KCl3 (space group P-1) | HSEsol | calculated smallest direct gap 3.696 eV